Calculations on Fe5Co5PtNi [Imm2] (+1% equibiaxial strain in (001), other strain components zero) with MACE-MPA-0 (machine-learned potential) yield a total energy per atom referenced to zero strain of 3.006 meV atom⁻¹ and an average in-plane stress (tensile positive) of 3.930 GPa.